Calculated properties

triclinic CdInAlSe3Te (P1) (+3.6% strain along the [100] axis, no transverse cell relaxation) was studied in PBEsol+D3(BJ), where its calculated smallest valence-to-conduction band gap at the same k-point equals 1.183 eV.
Au2InAlS2Se2 (C2) was studied in hybrid DFT (HSE06), where its calculated smallest valence-to-conduction band gap at the same k-point equals 2.752 eV.
tetragonal CuInSiSe4 (I-4) was studied in mBJ, where its calculated smallest valence-to-conduction band gap at the same k-point equals 1.686 eV.
Within HSE12, cubic CdSe (Fm-3m) ((001) biaxial strain, ε = -1%) (remark: doubtful) is found to have a calculated smallest valence-to-conduction band gap at the same k-point of 2.318 eV. When unstrained CdSe (wurtzite, P63mc) is measured, the band gap is 1.75 eV (300 K).
Within hybrid DFT (HSE06), monoclinic Ba2Nb2O7 (C2/m) is found to have a calculated smallest valence-to-conduction band gap at the same k-point of 5.825 eV.
rhombohedral CsIBr6 (R-3m) was studied in EV93, where its calculated smallest valence-to-conduction band gap at the same k-point equals 1.555 eV.
HgHfCl6 (R-3) (+4.5% uniaxial strain along [0001], other dimensions held) was studied in HISS, where its calculated smallest valence-to-conduction band gap at the same k-point equals 3.882 eV.
monoclinic ScGaAu2O6 (P2/m) was studied in r2SCAN+rVV10, where its calculated smallest valence-to-conduction band gap at the same k-point equals 1.385 eV.